{"compound": "adsorbate-free Pt (111) facet", "system": "surface Pt atom (bonded to 9 Pt, and to C and Mo of the adsorbate; 0.1 Å above the adsorbate-free surface's top heavy atom; one of 2 alike) beside reacted Mo(CO)6 (split into C5MoO5 (on Pt) and CO (on Pt)), surface coverage 0.94 nm⁻²", "method": "PBEsol ΔSCF on r²SCAN+rVV10 geometries", "remark": "its lab check passed, but had no case like this; other products may be lower", "Pt 4f7/2 core-level binding energy (CLBE, Fermi-level reference, aligned to one measured peak) [eV]": 71.31, "Pt 4f7/2 chemical shift referenced to the substrate's own Pt 4f7/2 line [eV]": 0.25}
{"compound": "bare (110)-oriented W", "system": "band of the symmetric C-H stretch of CH2 bonded to C and Ru (2 modes per cell) at the reacting site after the step Ru(dmbd)(CO)3 → Ru(dmbd)(CO)2* + CO* (dmbd = 2,3-dimethylbutadiene), cell area 1.1 nm²", "method": "rev-vdW-DF2", "remark": "not checked against measurements; the product may have lower forms", "infrared intensity I⊥ (per cell, field perpendicular to the surface plane) [km/mol]": 6.6}
{"compound": "2H-WS2", "space_group": "P63/mmc", "system": "N on S's site next to a vacancy of S, 2H polytype, at the measured lattice, charge -1, C1 symmetry, local vibrational mode: the 3rd highest of 4", "method": "DFT-HSE06", "ω_harm [cm⁻¹]": 557}
{"compound": "inward diffusion of O at the Si-terminated (021) facet of C49-TiSi2", "system": "axes a < c < b, the most weakly bound atom of an adsorbed layer of 9.8 O atoms/nm² (8 per cell), with the others left on the surface, from its most stable site up to 2.37 Å deep to that 2.37 to 4.73 Å deep", "method": "RPBE + harmonic transition-state theory on rescaled rev-vdW-DF2 geometries and vibrations", "remark": "not checked against measurements; the real surface would probably be partly covered by its own adatoms; the layer reconstructs the surface, and other reconstructions may be lower; a whole plane shifted sideways, so it may depend on the slab's size; metastable, as a structure with another adatom moved lies over 1 eV lower", "log₁₀[k(200 °C)/s⁻¹]": -4.1, "log₁₀[k(300 °C)/s⁻¹]": -1.1, "log₁₀[k(400 °C)/s⁻¹]": 1.0}
{"compound": "bare bixbyite Y2O3(111) surface", "system": "ligand transfer O* + BF3 → O-BF2* + F*, which hands F to a top Y atom (originally bonded to 5 O), 1.94 nm² surface cell", "method": "r²SCAN+rVV10", "remark": "the ligand ends on another atom", "F-Y distance after reaction between the atoms meant to be bonded [Å]": 4.19, "bond distance of the new B–O bond in the final state [Å]": 1.33}
{"compound": "missing O atom near the interface of a SiO2 film on Ge(001)", "system": "0.7 Å into the amorphous SiO2 from interface 2, at a site bonded to 1 Ge + 1 Si, Fermi level at the VBM of Ge, against O2 molecules", "method": "HISS", "remark": "one site in one model; not checked against measurements", "E_form(q = +2) [eV]": 6.14, "E_form(q = +1) [eV]": 5.92, "E_form(q = 0) [eV]": 4.39}
{"compound": "Ge(100)-(2×1), with one H on each dimer atom", "system": "etch step (*Ge)2(*GeH)Ge• + CH3Cl(g) → (*Ge)2(*GeH)GeCl + CH3(g) (the dangling bond taking Cl from CH3Cl), 1.28 nm² cell", "method": "transition-state theory on r²SCAN+rVV10", "remark": "this method missed its lab check on barriers; semilocal DFT tends to lower or remove radicals' barriers", "log₁₀[r(1 Torr, 25 °C)/s⁻¹] for reaction from the gas phase (r per free site)": 0.0, "log₁₀[r(1 Torr, 250 °C)/s⁻¹] for reaction from the gas phase (r per free site)": 1.6, "log₁₀[r(1 Torr, 600 °C)/s⁻¹] for reaction from the gas phase (r per free site)": 2.7, "log10 k (k in s⁻¹, reaction from the adsorbed state, 25 °C)": 6.0, "log10 k (k in s⁻¹, reaction from the adsorbed state, 250 °C)": 8.9, "log10 k (k in s⁻¹, reaction from the adsorbed state, 600 °C)": 10.5}
{"compound": "the sixth intermediate in the aqueous cleavage of the Si-N bond of Si(NH2)F2-N(SiH3)2 (a cluster model of silicon nitride) by water (helped by NH3)", "system": "3 further explicit waters, etchant at 1 mol/L, associative path; at this point: adduct", "method": "B3LYP-D4/C-PCM", "Si(central)–N(leaving) bond length [Å]": 1.985}
{"compound": "amorphous mixed oxide of indium, gallium and zinc in the atomic proportions 4:1:1", "system": "O atom (neighbours Ga at 1.80 Å (which has 4 O), Ga at 1.91 Å (5 O), In at 2.08 Å (5 O)), quenched, defect-free, sample ID 6", "method": "LAK ΔSCF on r²SCAN geometries", "remark": "not checked against measurements; a learned potential made the glass", "O 1s core-level binding energy shift relative to the O average in the defect-free film [eV]": 0.46}
{"compound": "Re at the Σ5 (001) twist grain boundary in fcc Rh", "system": "one solute atom per 0.72 nm²", "method": "RPBE", "remark": "only its sign in r2SCAN was checked against measurements", "Rice-Wang strengthening energy per solute atom (positive = strengthening, negative = embrittling), solute in its most stable site on either fracture surface [eV]": -0.16}
{"compound": "the aqueous cleavage of the Si-Cl bond of SiH3-Cl by HF", "system": "3 further explicit waters, etchant at 1 mol/L, associative path", "method": "r²SCAN-D4/SMD//B3LYP-D4", "remark": "this method missed its lab check", "ΔG‡ at 25 °C (maximum rise in G from the reactants or any prior minimum) [kJ/mol]": 22.6, "log10 of the per-bond transition state theory rate in s⁻¹ at 25 °C in 1 M etchant": 8.8}
{"compound": "amorphous In2O3", "system": "In atom (bonded to 5 O; to 6 O without the defect; 2.62 Å from the defect) at an O vacancy holding two H (charge +2; as one H on metal and a hydroxyl; the missing O was bonded to 4 In; nearest metals In at 2.0 Å, In at 2.3 Å, In at 2.4 Å, In at 2.9 Å and In at 4.0 Å)", "method": "DFT-r2SCAN", "remark": "such values missed their lab check, which had only other elements; a learned potential made the glass", "¹¹⁵In C_Q [MHz]": 307, "ηQ": 0.24}
{"compound": "Ga3AlP4", "space_group": "P-43m", "system": "Mn on Ga's site, an ordered alloy", "method": "DD-RSH-CAM", "remark": "this charge state isn't settled", "nearest-neighbour distance dNN of Mn (neighbour: P), charge +1 [Å]": 2.42, "off-center distance of the Mn dopant, charge state +1 [Å]": 0.03, "nearest-neighbour distance dNN of Mn (neighbour: P), charge 0 [Å]": 2.45, "off-center distance of the Mn dopant, charge state 0 [Å]": 0.00, "nearest-neighbour distance dNN of Mn (neighbour: P), charge -1 [Å]": 2.46, "off-center distance of the Mn dopant, charge state -1 [Å]": 0.00}
{"compound": "F⁻-induced Si-Ge bond rupture with NH4⁺ present in the SiH(GeH3)(OH)-GeH3 cluster model of SiGe in aqueous media", "system": "associative mechanism, 3 additional explicit waters, preformed etchant complex at 1 mol/L", "method": "ωB97M-V/C-PCM//B3LYP-D4", "remark": "this method missed its lab check; the change with temperature is unreliable; ωB97M-V's barriers for Ge and SiGe are far above those from measured etch rates", "log₁₀(k_TST/s⁻¹) per bond (80 °C, [preassociated etchant] = 1 M)": 4.9}
{"compound": "third transition state of Ge-Se bond oxidation in a GeH2(OH)-SeGeH3 cluster representing GeSe, by H2O2 in water", "system": "3 further explicit waters, etchant at 1 mol/L, multistep oxidation; at this point: Ge-O forms, Ge-Se breaks and H transfer", "method": "ωB97M-V/SMD//B3LYP-D4", "Wiberg bond order (WBO) of the germanium–selenium bond to the leaving group": 0.66, "IAO charge on the central Ge atom [e]": 0.92, "leaving Se atom charge (IAO) [e]": 0.50, "forming-bond Ge–O Wiberg index": 0.45}
{"compound": "fluorinated rutile SnO2(110) (9.3 F/nm²)", "system": "reaction Sn* + 4 F* + 4 NH3(g) → Sn vacancy + Sn(NH2)4(g) + 4 HF(g) at a top Sn atom (originally bonded to 5 O and 1 F), 1.29 nm² surface cell", "method": "rev-vdW-DF2//r²SCAN+rVV10", "remark": "r2SCAN+rVV10 missed its lab check on which materials etch; sensitive to the slab's thickness", "energy of the overall reaction per atom removed [eV]": 6.77}
{"compound": "Y substituting for Hf in a stack of amorphous HfO2 sandwiched between TiN(001) electrodes, with 5.2 nm⁻² of excess O", "system": "2.8 Å from the outermost atomic plane of the electrode at interface 1, coordinated by 1 N and 7 O, 8.6×10¹³ cm⁻²", "method": "DFT-r2SCAN", "remark": "one site in one model", "ΔN_Bader of the electrode due to the defect (positive for electrons gained)": -0.32, "length of the shortest bond formed by the Y atom, with O [Å]": 2.200, "Bader partial charge of Y [e]": 2.25}
{"compound": "baddeleyite-type HfO2", "system": "S(O)–Mg(Hf) pair, charge +4, at a 3-fold site of O, C1 symmetry, local vibrational mode: the highest of 2", "method": "RPBE at r²SCAN's lattice", "remark": "its lab check passed, but had no case like this", "ω_harm [cm⁻¹]": 982}
{"compound": "Ga1 N1", "system": "Sn(Ga)–Fe(Ga) pair, charge +1, spin 5/2, about Cs symmetry, nucleus: Sn with 4 N at 2.03 to 2.04 Å, part of the defect, 3.24 Å from the atom with the most spin", "method": "DFT-HSE06", "remark": "the isotropic part lacks core polarization", "isotropic component of the tin-119 hyperfine tensor [MHz]": -19.6, "axial component b of the tin-119 hyperfine tensor (A∥ = A_iso + 2b) [MHz]": -2.17}
{"compound": "LaF3 (0001) surface", "system": "reaction La* + 3 F* + 2 Hdmae(g) → La vacancy + LaF(dmae)2(g) + 2 HF(g) (dmae = 2-dimethylaminoethoxide) at a top La atom (originally bonded to 9 F), 1.33 nm² surface cell", "method": "RPBE//r²SCAN+rVV10", "remark": "r2SCAN+rVV10 missed its lab check on which materials etch", "energy of the overall reaction per atom removed [eV]": 3.93}
{"compound": "Al1 N1", "space_group": "No. 186", "system": "Be on Al's site at the threading screw (c-type) dislocation, pure screw, b = [0001] along its own line, minimum-energy core found, single defect in a cell 10.0 Å long along the line", "method": "DFT-r2SCAN", "remark": "this method missed its lab check in Si", "binding energy to the dislocation in charge state -1 (positive = attractive) [eV]": 2.18, "binding energy to the dislocation in charge state 0 (positive = attractive) [eV]": 3.30}
{"compound": "Al8SbAs7", "space_group": "F-43m", "system": "interstitial Ni, an ordered alloy, with the pure elements as reservoirs", "method": "r²SCAN with HSE06 band edges", "remark": "a lower state may be missing; not checked against measurements", "defect formation energy E^f for a mid-gap Fermi level [eV]": 1.24, "most stable charge state with the Fermi level at midgap [e]": 0.00}
{"compound": "amorphous Ga-Zn oxide (Ga:Zn = 2:1)", "system": "Ga atom (with a share of the trapped electrons; neighbours O at 1.88, 1.94, 2.11 and 2.24 Å; nearest metal Ga at 2.46 Å; 1.87 Å from the defect) at an O vacancy (charge 0; the missing O was bonded to 3 Ga; nearest metals Ga at 1.5 Å, Ga at 1.9 Å, Ga at 2.2 Å, Ga at 3.1 Å and Zn at 3.4 Å)", "method": "LAK ΔSCF on r²SCAN geometries", "remark": "not checked against measurements; a learned potential made the glass; includes a lasting rearrangement of the glass", "Ga 2p core-level binding energy shift relative to the Ga average in the defect-free film [eV]": -0.40}
{"compound": "a Si vacancy near the interface of SiO2 on the polar faces of 4H-SiC (model 3)", "system": "0.6 Å into the 4H-SiC from interface 1, the Si face, (0001), of 4H-SiC against SiO2, at a site bonded to 3 C + 1 O", "method": "TASK", "remark": "one site in one model; includes a wider rearrangement of the stack; the same calculation in HSE06 missed its lab check", "trap energy ET − EV for the -2/-3 transition, with EV of 4H-SiC [eV]": 2.58}